Crystal; Space group; Theory; Remark; Result
In5N2As2Sb; #8; PET-MAD-S 1.6 (machine-learned potential); -; "shear modulus (Hill average) 29.91 GPa; Young's modulus (Hill average) 78.81 GPa; Poisson's ratio (Hill average) 0.318; Vickers hardness (empirical estimate) 4.516 GPa; longitudinal speed of sound in a polycrystal 4.236 km/s; transverse speed of sound in a polycrystal 2.190 km/s"
Mg5In2Sn2; #12; PET-MAD-S 1.6 (machine-learned potential); -; "shear modulus (Hill average) 18.94 GPa; Young's modulus (Hill average) 49.71 GPa; Poisson's ratio (Hill average) 0.312; longitudinal speed of sound in a polycrystal 3.908 km/s; transverse speed of sound in a polycrystal 2.042 km/s; elastic Debye temperature 236.1 K"
CsK2NaAu2As2; #6; SevenNet-l3i5 (machine-learned potential); doubtful: it relaxed to a cell whose proportions differ from the given one's by over 8%; "shear modulus (Hill average) 4.46 GPa; Young's modulus (Hill average) 12.33 GPa; highest zone-centre vibration of the computed cell 211.3 cm⁻¹; energy of mixing from K3NaAu2As2 and Cs3NaAu2As2 in the Pm structure 10.68 meV/atom; Poisson's ratio (Hill average) 0.383; longitudinal speed of sound in a polycrystal 2.143 km/s"
LiFeCl4; I-4; PET-OMat-S (machine-learned potential); doubtful: it relaxed to a cell whose proportions differ from the given one's by over 8%; "shear modulus (Hill average) 3.13 GPa; Young's modulus (Hill average) 7.35 GPa; elastic constant C11 7.43 GPa; elastic constant C12 -0.46 GPa; elastic constant C13 3.42 GPa; elastic constant C33 8.69 GPa"
Cs3Rb2CuBi2; #166; HSE06; -; "shear modulus (Hill average) 5.81 GPa; Young's modulus (Hill average) 15.11 GPa; elastic constant C11 24.71 GPa; elastic constant C12 9.48 GPa; elastic constant C13 3.11 GPa; elastic constant C33 32.57 GPa"
Na2Li2ZrS2O2; #12; MACE-MPA-0+D3(BJ) (machine-learned potential); -; "shear modulus (Hill average) 32.57 GPa; Young's modulus (Hill average) 82.84 GPa; highest zone-centre vibration of the computed cell 520.5 cm⁻¹; Poisson's ratio (Hill average) 0.272; longitudinal speed of sound in a polycrystal 5.734 km/s; transverse speed of sound in a polycrystal 3.211 km/s"
Y3In3ZrTe8; #166; PET-MAD-S 1.6 (machine-learned potential); -; "shear modulus (Hill average) 20.63 GPa; Young's modulus (Hill average) 50.02 GPa; elastic constant C11 58.22 GPa; elastic constant C12 13.47 GPa; elastic constant C13 16.83 GPa; elastic constant C33 50.40 GPa"
Fe6MnCo2; #148; PET-OMat-S (machine-learned potential); -; "shear modulus (Hill average) 85.69 GPa; Young's modulus (Hill average) 216.1 GPa; highest zone-centre vibration of the computed cell 292.2 cm⁻¹; energy of mixing from Fe2Co and Fe2Mn in the P-3m1 structure 2.200 meV/atom; Poisson's ratio (Hill average) 0.261; longitudinal speed of sound in a polycrystal 5.689 km/s"
CsRbBrI; #123; SevenNet-0 (machine-learned potential); -; "shear modulus (Hill average) 2.77 GPa; Young's modulus (Hill average) 7.68 GPa; elastic constant C11 15.29 GPa; elastic constant C12 14.01 GPa; elastic constant C13 4.52 GPa; elastic constant C33 25.52 GPa"
InGeTe3; #162; LDA; -; "shear modulus (Hill average) 15.92 GPa; Young's modulus (Hill average) 40.36 GPa; elastic constant C11 78.42 GPa; elastic constant C12 25.69 GPa; elastic constant C13 13.62 GPa; elastic constant C33 30.36 GPa"
CaLaRh2Sn4; #2; PET-OMat-S (machine-learned potential); -; "shear modulus (Hill average) 26.80 GPa; Young's modulus (Hill average) 70.97 GPa; highest zone-centre vibration of the computed cell 177.2 cm⁻¹; energy of mixing from CaRhSn2 and LaRhSn2 in the Cmcm structure 0.400 meV/atom; Poisson's ratio (Hill average) 0.324; longitudinal speed of sound in a polycrystal 3.681 km/s"
Ti4ZnN3; P63/mmc; GFN1-xTB (tight binding); -; "shear modulus (Hill average) 87.69 GPa; Young's modulus (Hill average) 224.7 GPa; elastic constant C11 310.8 GPa; elastic constant C12 126.6 GPa; elastic constant C13 98.72 GPa; elastic constant C33 276.6 GPa"
BaSr2Te2S; C2/c; MACE-MPA-0 (machine-learned potential); -; "shear modulus (Hill average) 22.31 GPa; Young's modulus (Hill average) 55.50 GPa; highest zone-centre vibration of the computed cell 191.7 cm⁻¹; energy of mixing from BaSr2S3 and BaSr2Te3 in the C2/c structure 30.53 meV/atom; Poisson's ratio (Hill average) 0.244; longitudinal speed of sound in a polycrystal 3.821 km/s"
Hf2NbIr9; #164; SevenNet-0 (machine-learned potential); -; "shear modulus (Hill average) 60.41 GPa; Young's modulus (Hill average) 169.4 GPa; highest zone-centre vibration of the computed cell 155.0 cm⁻¹; energy of mixing from NbIr3 and HfIr3 in the Pm-3m structure -9.972 meV/atom; Poisson's ratio (Hill average) 0.402; longitudinal speed of sound in a polycrystal 4.340 km/s"
MoInO4; #65; GGA-PBEsol; -; "shear modulus (Hill average) 79.75 GPa; Young's modulus (Hill average) 210.9 GPa; largest spin moment on one atom 0.592 μB; Poisson's ratio (Hill average) 0.322; longitudinal speed of sound in a polycrystal 6.927 km/s; transverse speed of sound in a polycrystal 3.547 km/s"
Y5Pd4Ga; P4/mmm; PET-OMat-S (machine-learned potential); -; "shear modulus (Hill average) 32.47 GPa; Young's modulus (Hill average) 86.04 GPa; elastic constant C11 124.3 GPa; elastic constant C12 60.34 GPa; elastic constant C13 61.77 GPa; elastic constant C33 121.0 GPa"
hexagonal LaCl3; #176; GGA-PBEsol; -; "shear modulus (Hill average) 18.99 GPa; Young's modulus (Hill average) 48.52 GPa; elastic constant C11 50.52 GPa; elastic constant C12 20.32 GPa; elastic constant C13 30.90 GPa; elastic constant C33 73.92 GPa"
Cu11Al; #189; EAM (force field); -; "shear modulus (Hill average) 45.11 GPa; Young's modulus (Hill average) 122.0 GPa; elastic constant C11 205.5 GPa; elastic constant C12 127.3 GPa; elastic constant C13 87.75 GPa; elastic constant C33 221.8 GPa"
MgHgO2; R-3m; GGA-PBEsol; -; "shear modulus (Hill average) 29.42 GPa; Young's modulus (Hill average) 80.60 GPa; elastic constant C11 143.8 GPa; elastic constant C12 48.14 GPa; elastic constant C13 57.32 GPa; elastic constant C33 411.5 GPa"
Ir4CoAl5; #123; PET-OMat-S (machine-learned potential); -; "shear modulus (Hill average) 114.9 GPa; Young's modulus (Hill average) 293.0 GPa; elastic constant C11 353.8 GPa; elastic constant C12 143.3 GPa; elastic constant C13 154.1 GPa; elastic constant C33 340.5 GPa"
RbAgO2; #47; SevenNet-l3i5 (machine-learned potential); -; "shear modulus (Hill average) 17.06 GPa; Young's modulus (Hill average) 44.72 GPa; Poisson's ratio (Hill average) 0.311; longitudinal speed of sound in a polycrystal 3.529 km/s; transverse speed of sound in a polycrystal 1.849 km/s; elastic Debye temperature 231.8 K"
LaPt3B; #99; SevenNet-0 (machine-learned potential); -; "shear modulus (Hill average) 34.03 GPa; Young's modulus (Hill average) 95.24 GPa; elastic constant C11 214.8 GPa; elastic constant C12 137.2 GPa; elastic constant C13 133.5 GPa; elastic constant C33 185.0 GPa"
In5NAs3Sb; #8; PET-OMAD-S (machine-learned potential); -; "shear modulus (Hill average) 24.56 GPa; Young's modulus (Hill average) 64.50 GPa; highest zone-centre vibration of the computed cell 484.5 cm⁻¹; Poisson's ratio (Hill average) 0.313; Vickers hardness (empirical estimate) 3.708 GPa; longitudinal speed of sound in a polycrystal 3.905 km/s"
NbCrTe5; #11; PET-OMat-S (machine-learned potential); -; "shear modulus (Hill average) 11.55 GPa; Young's modulus (Hill average) 29.17 GPa; Poisson's ratio (Hill average) 0.263; longitudinal speed of sound in a polycrystal 2.336 km/s; transverse speed of sound in a polycrystal 1.326 km/s; elastic Debye temperature 144.1 K"
Hf5ZrC3N3; #38; MACE-MPA-0 (machine-learned potential); -; "shear modulus (Hill average) 192.2 GPa; Young's modulus (Hill average) 472.6 GPa; Poisson's ratio (Hill average) 0.230"
Ba4CuAu3As4; #44; MACE-MPA-0 (machine-learned potential); -; "shear modulus (Hill average) 31.96 GPa; Young's modulus (Hill average) 79.51 GPa; highest zone-centre vibration of the computed cell 171.8 cm⁻¹; energy of mixing from BaCuAs and BaAuAs in the P63/mmc structure 4.465 meV/atom; Poisson's ratio (Hill average) 0.244; longitudinal speed of sound in a polycrystal 3.538 km/s"
La4HfZrRu2As4O4; #121; MACE-MPA-0 (machine-learned potential); -; "shear modulus (Hill average) 41.02 GPa; Young's modulus (Hill average) 108.2 GPa; highest zone-centre vibration of the computed cell 501.4 cm⁻¹; energy of mixing from La2ZrRuAs2O2 and La2HfRuAs2O2 in the P-4m2 structure -0.350 meV/atom; Poisson's ratio (Hill average) 0.319; longitudinal speed of sound in a polycrystal 4.518 km/s"
BaBiSb; C2/c; MACE-MPA-0 (machine-learned potential); -; "shear modulus (Hill average) 4.46 GPa; Young's modulus (Hill average) 12.88 GPa; energy of mixing from BaBi2 and BaSb2 in the Fd-3m structure -0.048 meV/atom; Poisson's ratio (Hill average) 0.444; longitudinal speed of sound in a polycrystal 2.456 km/s; transverse speed of sound in a polycrystal 0.779 km/s"
Ti6V2FePt3N3; #12; MACE-MPA-0 (machine-learned potential); -; "shear modulus (Hill average) 81.20 GPa; Young's modulus (Hill average) 214.4 GPa; highest zone-centre vibration of the computed cell 625.7 cm⁻¹; energy of mixing from Ti2VPtN and Ti2FePtN in the P4/mmm structure 7.016 meV/atom; Poisson's ratio (Hill average) 0.320; longitudinal speed of sound in a polycrystal 5.777 km/s"
YbNbO4; #141; r²SCAN; -; "shear modulus (Hill average) 37.91 GPa; Young's modulus (Hill average) 104.9 GPa; elastic constant C11 258.8 GPa; elastic constant C12 89.89 GPa; elastic constant C13 93.59 GPa; elastic constant C33 279.5 GPa"
full-Heusler Ba2AuSb; -; HSE06; -; "shear modulus (Hill average) 19.04 GPa; Young's modulus (Hill average) 47.83 GPa; elastic constant C11 66.59 GPa; elastic constant C12 15.77 GPa; elastic constant C44 15.66 GPa; Poisson's ratio (Hill average) 0.256"
Ir10CoAu; #12; PET-OMat-S (machine-learned potential); -; "shear modulus (Hill average) 156.8 GPa; Young's modulus (Hill average) 398.2 GPa; highest zone-centre vibration of the computed cell 203.8 cm⁻¹; energy of mixing from Ir5Au and Ir5Co in the Cmmm structure 17.60 meV/atom; Poisson's ratio (Hill average) 0.270; longitudinal speed of sound in a polycrystal 4.892 km/s"